Simulation summary

Task: estimate the ωB97X-D3(BJ) result for gaseous CF3CH2⁻ (singlet, anion of: 2,2,2-trifluoroethyl radical).
Answer: C-C distance 1.424 Å, C-H bond length 1.091 Å, shortest C-F bond length 1.380 Å and longest C-F bond length 1.460 Å

Q: What does r2SCAN+rVV10 give for one CO2 molecule in SiCO glass without hydrogen (carbon content 9 at.%, represented by Si₄₂C₁₀O₆₄) (at one cell's bottleneck, in a ring of 9 Si and 9 O atoms, centred 2.43 Å from the nearest atom of the undisturbed glass, closest contact C to O 2.52 Å) (remark: not checked against measurements; the glass is a bond-switching model; for the intact gas, which may also react with the glass)?
A: The barrier to permeation (highest point of the easiest path through the glass, relative to the free gas) is 0.14 eV, the barrier to diffusion (highest point of the easiest path through the glass, relative to the lowest site) is 0.65 eV and the zero-point correction to the barrier to permeation is 0.04 eV.

Task: estimate the LC-ωPBE-D3(BJ)/SMD//B3LYP-D4 result for H₃O⁺-assisted hydrolysis of Si(NH₂)₃–N(CH₃)SiH₃ (a cluster mimicking SiCN) at the Si–N bond in water (3 further explicit waters, etchant at 1 mol/L, associative path) (remark: this method missed its lab check).
Answer: Gibbs energy of the reactant complex relative to the separated reactants (25 °C) -28.6 kJ/mol, Gibbs energy of the first transition state relative to the separated reactants (Si-O forms, 25 °C) -7.4 kJ/mol, Gibbs energy of the first intermediate relative to the separated reactants (adduct, 25 °C) -25.2 kJ/mol, Gibbs energy of the second transition state relative to the separated reactants (H transfer, 25 °C) -1.7 kJ/mol, Gibbs energy of the second intermediate relative to the separated reactants (adduct, 25 °C) -8.8 kJ/mol and Gibbs energy of the third transition state relative to the separated reactants (2 H transfers, 25 °C) -2.7 kJ/mol

Task: estimate the r2SCAN meta-GGA result for an excess Co atom in non-crystalline TiO₂ (charge +3, mean over cells' lowest sites) (remark: this method missed its lab check; a learned potential made the glass).
Answer: distance from Co to its nearest atom 1.86 Å

Q: What does r2SCAN+rVV10 give for CHF₃ on an amorphous SiO₂ surface with an Si-CH₃ density of 4.1 nm⁻² (coverage 0.69 per nm², intact) (remark: not checked against measurements; one small patch, and a learned potential made the glass)?
A: The adsorption energy (negative if bound) is -0.41 eV.

Q: What does optB86b-vdW give for an antiparallel bilayer of SnSe2 on ZrSe2 midway between AbC AcB and AbC BaC stacking (sites lettered from the bottom, anions in capitals, strained to a common lattice) (remark: not checked against measurements; sensitive to the choice of valence shells)?
A: The energy relative to AbC AcB stacking is 22.18 meV per unit cell and the interlayer spacing between the facing atomic planes is 3.138 Å.

Q: What does RPBE//rev-vdW-DF2 give for loss of one H atom from adsorbed SiH₂Br to the surface, forming SiHBr* and H*, on Si-terminated TaSi₂(101̄2) (remark: not checked against measurements; the surface itself rearranges)?
A: The reaction energy (each species adsorbed separately) is -0.28 eV.

Task: estimate the r2SCAN+rVV10 + SOC result for an adatom of F on free-standing monolayer SnS (puckered) (remark: such values missed their lab check).
Answer: transition level above valence band (+1/-1) 0.66 eV, transition level below conduction band (+1/-1) 1.12 eV and transition level relative to the vacuum level (+1/-1) -4.30 eV

Task: estimate the scalar-relativistic ωB97M-V result for an isolated neutral Fe–La atom pair (lowest electronic state found, head-on collision, by centre-of-mass energy) (remark: not checked against measurements).
Answer: distance of closest approach (at 1000 eV) 0.623 Å and distance of closest approach (at 3000 eV) 0.4487 Å

In experiments on Ca3Hg2 (P4/mbm), a = 8.476, c = 4.197 Å (U3Si2 type).
Task: estimate the r2SCAN meta-GGA result for Ca₃Hg₂ (#127).
Answer: lattice constant a 8.488 Å and lattice constant c 4.185 Å

Q: What does r2SCAN meta-GGA give for Ni₇Zr₂ (#12) (r2SCAN structure, axes a < c < b)?
A: The product ρλ of resistivity and mean free path (constant mean free path, from the conductivity's mean over directions) is 13.1 ×10⁻¹⁶ Ω m².

Q: What does LAK on r2SCAN geometries give for SiGe (F-43m) with N on 3.7% of the Ge sites (8.7×10²⁰ cm⁻³) (ordered alloy, periodic array of neutral dopants, at the undoped r2SCAN lattice, site symmetry 3m, no spin-orbit coupling) (remark: not checked against measurements; another form is close in energy, and other methods may prefer it; the conduction band edge is ill-defined)?
A: The shift on doping of the lowest level into which the conduction band edge splits (majority spin) is -0.197 eV, the spectral weight of the lowest level into which the conduction band edge splits (majority spin) is 40 %, the shift on doping of the second-lowest level into which the conduction band edge splits (majority spin) is 0.157 eV, the spectral weight of the second-lowest level into which the conduction band edge splits (majority spin) is 45 %, the shift on doping of the third-lowest level into which the conduction band edge splits (majority spin) is 0.474 eV and the spectral weight of the third-lowest level into which the conduction band edge splits (majority spin) is 7 %.

Task: estimate the HSE06 on r2SCAN geometries result for an In atom (neighbours O at 2.06, 2.07, 2.12, 2.22, 2.37 and 2.42 Å; nearest metal Zn at 2.96 Å; 4.57 Å from the defect) at an O vacancy (charge +1; the missing O was bonded to 3 In and 1 Ga; nearest metals In at 1.7 Å, Ga at 2.0 Å, In at 2.5 Å, In at 2.5 Å and Zn at 3.3 Å) in amorphous InGaZnO4 of low density (5.53 g/cm³) (remark: a learned potential made the glass; this form is never the stable one in HSE06).
Answer: net s spin on the atom (in its PAW sphere) 0.002 electrons, net p spin on the atom (in its PAW sphere) 0.001 electrons and net d spin on the atom (in its PAW sphere) 0.001 electrons

Task: estimate the HSE06-D3(BJ)//r2SCAN+rVV10 result for the reaction CH2* → CH* + H* (decomposition of an adsorbed fragment; the group's H moves to a surface Si atom that is two bonds from its site) bridging the two atoms of one dimer (Si and Si) on otherwise clean Si(001)-2×1 (2.36 nm² cell) (remark: r2SCAN+rVV10 missed its lab check on barriers).
Answer: activation barrier 2.52 eV and reverse barrier 1.82 eV

Task: estimate the r2SCAN + defect scattering theory result for an indium-for-nickel substitution in NiAl (nickel monoaluminide) (#221) (remark: not checked against measurements; may not be converged with the cell's size).
Answer: residual resistivity in the dilute limit 2.09 μΩ cm per at.%

Task: estimate the HSE06 hybrid DFT result for the V_O+H complex in a-GaZnO with Ga:Zn = 1:1 (mean over sites, Fermi level at the conduction band minimum, against ½O2 and ½H2) (remark: a learned potential made the glass; not checked against measurements).
Answer: formation energy (charge +1) 3.92 eV

Q: What does ωB97X-D3(BJ) give for gaseous Hf(OiPr)2⁻ (doublet, anion of: diisopropoxohafnium)?
A: The zero-point energy is 5.299 eV.

Task: estimate the HSE06 hybrid DFT result for an oxygen vacancy neighboring a phosphorus-for-silicon substitution in HfSiO₄ (hafnium orthosilicate) (#141) (in its lowest form at each charge) (remark: not checked against measurements).
Answer: change in formation energy at a hydrostatic volume change of -1.5% (charge -1, Fermi level at the valence band top) 20 meV, change in formation energy at a hydrostatic volume change of +1.5% (charge -1, Fermi level at the valence band top) -46 meV, change in formation energy at -2% biaxial strain in the (001) plane (charge -1, Fermi level at the valence band top) -51 meV, change in formation energy at -1% strain under uniaxial stress along [100] in the most favourable orientation (charge -1, Fermi level at the valence band top) -3 meV and change in formation energy at +1% strain under uniaxial stress along [100] in the most favourable orientation (charge -1, Fermi level at the valence band top) -20 meV

Task: estimate the HSE06+rVV10 on r2SCAN+rVV10 geometries result for one Nb atom on free-standing monolayer 1H-WS2 with two neighbouring empty S columns (remark: the same calculation in r2SCAN+rVV10 missed its lab check).
Answer: binding energy (at its deepest site, against the free atom, positive if bound) 6.11 eV, energy relative to the free atom (at the transition state for passing through) -3.40 eV, energy relative to an adatom on the pristine sheet (at its deepest site) -4.01 eV and energy relative to an adatom on the pristine sheet (at the transition state for passing through) -1.30 eV

Task: estimate the r2SCAN+rVV10 result for CO₂/(2×2)-O/Ru(0001) with a quarter monolayer of hcp-site O (coverage 0.99 per nm², intact).
Answer: net Bader charge on the adsorbate -0.01 e and work function change on adsorption -0.33 eV

Q: What does r2SCAN meta-GGA give for a hydrogen interstitial neighboring a fluorine-for-oxygen substitution in α-aluminium oxide (#167) (charge -2, C1 symmetry)?
A: The bond length H-Al (the shortest at the defect, 80-site cell, one k-point) is 1.541 Å, the bond length F-Al (the shortest at the defect, 80-site cell, one k-point) is 1.705 Å and the net spin moment is 0 μB.

Q: What does ωB97M-V//ωB97X-D3(BJ) give for gaseous Pt(OAc) (name: (acetato)platinum) (remark: not checked against measurements)?
A: The adiabatic ionization energy is 8.07 eV, the vertical electron affinity is 1.33 eV and the adiabatic electron affinity (the anion is rearranged) is 1.93 eV.

Task: estimate the r2SCAN+rVV10 with HSE06 band edges + a hydrogenic model with r2SCAN's band mass result for a sulfur-for-phosphorus substitution in ordered InAs₀.₂₅P₀.₇₅ (#215) (an ordered alloy, in the growth that favours it most, with chemical potentials relative to the elements of -1.04 eV for S and -0.33 eV for P) (remark: not checked against measurements).
Answer: formation energy with Fermi level at valence band top (charge 0) 0.46 eV

Task: estimate the r2SCAN+rVV10 result for Sr/Ge co-substituted wurtzite GaN with cation-site fractions of 8.33% Sr and 8.33% Ge (stress-free, one quasi-random Ga40Sr4Ge4N48 cell) (remark: not checked against measurements).
Answer: longitudinal sound speed along c at open circuit 7.46 km/s

Task: estimate the DFT-LDA result for wurtzite AlN doped with Hf (6.25% of cation sites), charge-compensated by cation vacancies (2.08% of cation sites) ((0001) film at +2% biaxial strain, one quasi-random Al44Hf3N48 cell) (remark: not checked against measurements).
Answer: static permittivity perpendicular to c (at fixed strain) 8.88 and static permittivity along c (at fixed strain) 11.23

Q: What does DFT (PBEsol) give for a cluster of 4 Ru atoms on TiN(111) where the next N layer is replaced in full by O (unreacted with the surface) (remark: the same calculation in r2SCAN+rVV10 missed its lab check; its magnetic state differs between methods; an idealized termination)?
A: The energy of the heaped or upright form less the flat-lying form is 0.81 eV.

Q: What does r2SCAN+rVV10 give for the SF₆/CoSi₂(111) adsorption system, bare substrate with Si-Co-Si trilayer termination (coverage 0.91 per nm², intact) (remark: at best metastable, as a reacted form is lower in r2SCAN+rVV10)?
A: The deformation energy of the surface is 0.00 eV, the deformation energy of the adsorbate is 0.00 eV, the interaction energy of the deformed adsorbate and surface is -0.22 eV and the nonlocal dispersion term of the adsorption energy is -0.18 eV.

Q: What does harmonic transition-state theory on rev-vdW-DF2 give for the reaction RuF* + H* → Ru* + HF* on Al-terminated RuAl(100) (remark: this method missed its lab check on barriers; an earlier saddle may be higher)?
A: The log10 of the forward rate constant in s⁻¹ (200 °C, per site at unit coverages) is -0.9, the log10 of the forward rate constant in s⁻¹ (300 °C, per site at unit coverages) is 1.5, the log10 of the forward rate constant in s⁻¹ (400 °C, per site at unit coverages) is 3.1 and the log10 of the backward rate constant in s⁻¹ (300 °C, per site at unit coverages) is 11.1.

Task: estimate the r2SCAN+rVV10 result for monoclinic (P21/c) HfO2 with Gd on 12.5% of the cation sites, Si on 6.25% of the cation sites and compensating vacancies on 3.12% of the O sites (stress-free, one quasi-random Hf26Gd4Si2O62 cell) (remark: not checked against measurements).
Answer: mean optical permittivity 4.34

Q: What does PBEsol + Landauer transport give for tantalum at a coherent Σ3 (111)[11̄0] twin boundary in face-centered cubic copper (substituting for Cu, 6.02 solute atoms per nm²) (remark: the same calculation in r2SCAN missed its lab check on pure metals' clean boundaries; the solute hardly binds there; the solute's site lies off the boundary plane; may not be converged)?
A: The specific resistance added to the clean boundary's is 1.08 fΩ m², the specific resistance is 1.11 fΩ m², the mean electron reflection probability is 55.3 % and the Landauer conductance per area is 0.4980 ×10¹⁵ S/m².

Task: estimate the ωB97M-V/C-PCM//B3LYP-D4 with no outer waters and a literature proton hydration energy result for the proton dissociation step [Fe(NH₂OH)(H₂O)₅]^2+ <=> [Fe(NH₂OH)(OH)(H₂O)₄]^+ + H^+ in water (ligand, in any protonation state: hydroxylamine) (remark: the same calculation in ωB97M-V/SMD missed its lab check).
Answer: pKa at 25 °C 2.5

Q: What does DFT-LDA give for (La, Al) co-substituted perovskite CaTiO₃ (2 La on Ca sites and 2 Al on Ti sites per 8 formula units) (one quasi-random cell, stress-free, space group P1, pseudocubic axes a ≤ b ≤ c, single domain at 0 K and fixed strain) (remark: the same calculation in r2SCAN+rVV10 missed its lab check; the perovskite cell's tilts and polarity may come from its cation order; the cell is polar, so this may be a frozen ferroelectric's response; r2SCAN+rVV10 overestimates undoped CaTiO3's permittivity)?
A: The permittivity between fields of ±1 MV/cm (along b) is 68.6, the polarization induced by 1 MV/cm (along b, in the stiffer sense) is 5.53 μC/cm², the energy density stored at 1 MV/cm (along b, in the stiffer sense) is 2.63 J/cm³, the polarization induced by 1 MV/cm (along b, in the softer sense) is 6.43 μC/cm² and the energy density stored at 1 MV/cm (along b, in the softer sense) is 3.16 J/cm³.